{"compound": "zinc-blende manganese(II) oxide", "system": "start: HSE06", "method": "spin-polarised G0W0@HSE06", "E(lowest unoccupied d) − E_CBM (G₀W₀/HSE06) [eV]": 2.77}
{"compound": "Fe2CrO4 (chromium ferrite)", "space_group": "#74", "system": "start: HSE06", "method": "spin-polarised G0W0@HSE06", "E(lowest unoccupied d) − E_CBM (G₀W₀/HSE06) [eV]": 0.00}
{"compound": "ZnNiF4", "space_group": "Cmmm", "system": "start: HSE06", "method": "spin-polarised G0W0@HSE06", "E(lowest unoccupied d) − E_CBM (G₀W₀/HSE06) [eV]": 1.46}
{"compound": "CdCl2-type cobalt chloride", "method": "spin-polarised G0W0@HSE06", "E(lowest unoccupied d) − E_CBM (G₀W₀/HSE06) [eV]": 0.00}
{"compound": "CsCrS2", "space_group": "#166", "system": "start: HSE06", "method": "spin-polarised G0W0@HSE06", "E(lowest unoccupied d) − E_CBM (G₀W₀/HSE06) [eV]": 0.00}
{"compound": "AgCoF3", "space_group": "#167", "system": "start: HSE06", "method": "spin-polarised G0W0@HSE06", "E(lowest unoccupied d) − E_CBM (G₀W₀/HSE06) [eV]": 3.05}
{"compound": "VO (vanadium monoxide)", "space_group": "#59", "system": "start: HSE06", "method": "spin-polarised G0W0@HSE06", "E(lowest unoccupied d) − E_CBM (G₀W₀/HSE06) [eV]": 0.42}
{"compound": "RbLiMnO2", "space_group": "#119", "system": "start: HSE06", "method": "spin-polarised G0W0@HSE06", "E(lowest unoccupied d) − E_CBM (G₀W₀/HSE06) [eV]": 1.96}
{"compound": "CoF2 (cobalt(II) fluoride)", "space_group": "#225", "method": "spin-polarised G0W0@HSE06", "E(lowest unoccupied d) − E_CBM (G₀W₀/HSE06) [eV]": 1.22}
{"compound": "MnTiO3", "space_group": "R3c", "system": "start: HSE06", "method": "spin-polarised G0W0@HSE06", "E(lowest unoccupied d) − E_CBM (G₀W₀/HSE06) [eV]": 0.00}